Calculated properties

We ran r²SCAN on CuGa2Si2N5 in P1, No. 1 and found that its E_form is -0.77 eV atom⁻¹.

We ran r²SCAN on the Co-Ni compound Co2Ni in P-3m1, No. 164 and found that its largest site-resolved magnetic moment is 2.08 μ_B, its saturation magnetization is 1.65 T, its magnitude of the spin polarisation of the Fermi-level density of states is 54 % and its energy of the lowest non-ferromagnetic order relative to the ferromagnetic state is 199 meV per magnetic atom.

When BiIr2O7 (bismuth iridium oxide) in P21/c, No. 14 is calculated with r2SCAN+rVV10, the total magnetic moment per atom is 0.00 μB per atom.

We ran r2SCAN+U on Gd4MgMnCr2O12 in P-1, No. 2 and found that its decomposition energy (negative if stable) is 20 meV/atom.

We ran r2SCAN+rVV10 on ZnBe4Te5 (zinc beryllium telluride) in C2, No. 5 and found that its calculated minimum direct band gap is 2.34 eV.

We ran PBEsol on FeNiAs in P4/nmm (remark: the magnetic order is undecided) and found that its largest site-resolved magnetic moment is 1.40 μ_B, its saturation magnetization is 0.00 T, its magnitude of the spin polarisation of the Fermi-level density of states is 0.00 % and its energy of the lowest non-ferromagnetic order relative to the ferromagnetic state is -1 meV per magnetic atom.

When MgBeSe2 (magnesium beryllium selenide) in P2/m, No. 10 is calculated with r2SCAN+rVV10, the E_form is -1.05 eV atom⁻¹.

When SrFe2TeO6 in Cmc21, No. 36 is calculated with r²SCAN, the cell volume per atom is 13.2 Å^3/atom.

We ran r²SCAN on La2PtGe in P21/m and found that its E_form is -1.10 eV atom⁻¹.

We ran r²SCAN on Ba2HfOS3 in C2/m, No. 12 and found that its E_form is -2.64 eV atom⁻¹.

When Fe2GaVO6 (iron gallium vanadium oxide) in R3, No. 146 is calculated with r2SCAN+U, the calculated minimum direct band gap is 1.05 eV.

We ran r²SCAN on the (112) surface of Li6Mn2ON2S in P4bm, No. 100 and found that its E_surf is 0.62 J/m².

We ran r²SCAN on Y2CrO6 (yttrium chromium oxide) in Pc, No. 7 and found that its calculated VBM–CBM gap is 2.29 eV.

We ran r²SCAN on the Co-Ni-Pd compound Co15Ni2Pd in P-31m, No. 162 and found that its incompressibility is 211 GPa.

When Y2MgO4 (yttrium magnesium oxide) in P4/mmm, No. 123 is calculated with r²SCAN, the total magnetic moment per atom is 0.00 μB per atom.

We ran r²SCAN on ZnSiO2 in Ima2, No. 46 and found that its total magnetic moment per atom is 0.00 μB per atom.

We ran r²SCAN on ZrCo2Ag in Pmma and found that its largest site-resolved magnetic moment is 1.80 μ_B, its saturation magnetization is 0.00 T, its magnitude of the spin polarisation of the Fermi-level density of states is 0.00 % and its energy of the lowest non-ferromagnetic order relative to the ferromagnetic state is -15 meV per magnetic atom.

When CoMo2S4 (cobalt molybdenum sulfide) in C2/m, No. 12 is calculated with r²SCAN, the theoretical density is 5.69 g/cm³, the decomposition energy (negative if stable) is 94 meV/atom, the E_coh is 4.72 eV atom⁻¹ and the density of states at the Fermi level is 0.47 per eV per atom.

When HgAuTe2 (mercury gold telluride) in C2/m, No. 12 is calculated with r2SCAN+rVV10, the cell volume per atom is 27.3 Å^3/atom.

We ran r²SCAN on Fe2WO6 in R3m and found that its theoretical density is 5.31 g/cm³, its decomposition energy (negative if stable) is 137 meV/atom and its E_coh is 5.64 eV atom⁻¹.

When the (10-11) surface of BaBe3O4 (barium beryllium oxide) in P-62c, No. 190 is calculated with r²SCAN, the E_surf is 1.20 J/m².

When Zr4PtSi4 in Amm2 is calculated with r²SCAN, the shear elastic modulus is 99 GPa and the modulus of elasticity is 248 GPa.

When the Fe-Al compound Fe7Al8 in C2221, No. 20 is calculated with PBEsol, the total magnetic moment per atom is 0.81 μB per atom.

We ran r2SCAN+rVV10 on CoTiW2S6 (cobalt titanium tungsten sulfide) in P-6m2, No. 187 (remark: the magnetic order is undecided) and found that its largest site-resolved magnetic moment is 1.98 μ_B, its saturation magnetization is 0.00 T, its magnitude of the spin polarisation of the Fermi-level density of states is 0.00 % and its energy of the lowest non-ferromagnetic order relative to the ferromagnetic state is -56 meV per magnetic atom.

When Mn2Co4Si (manganese cobalt silicide) in R-3m, No. 166 is calculated with r²SCAN, the shear elastic modulus is 71 GPa and the modulus of elasticity is 185 GPa.

We ran HSE06 on Nb2N3 in Pnma and found that its calculated VBM–CBM gap is 0.00 eV.

When AcCoO3 in Pm-3m is calculated with r²SCAN, the E_form is -2.52 eV atom⁻¹.

When CdGaAsPo in P3m1 is calculated with r²SCAN, the total magnetic moment per atom is 0.00 μB per atom.

When BN (boron nitride) in F-43m, No. 216 is calculated with r²SCAN, the E_form is -1.32 eV atom⁻¹. Experiment gives BN (F-43m) a formation enthalpy of -266.8 kJ/mol (cubic (c-BN), 298 K, fluorine combustion calorimetry).

We ran r2SCAN+rVV10 on Y3NTe3 in Imm2 and found that its theoretical density is 5.03 g/cm³, its decomposition energy (negative if stable) is 82 meV/atom and its E_coh is 5.33 eV atom⁻¹.

When BiRuTcO6 in P-31c is calculated with r²SCAN, the largest site-resolved magnetic moment is 1.46 μ_B, the saturation magnetization is 0.00 T and the energy of the lowest non-ferromagnetic order relative to the ferromagnetic state is -180 meV per magnetic atom.

We ran r2SCAN+rVV10 on CaYPTe in R3m, No. 160 and found that its total magnetic moment per atom is 0.00 μB per atom.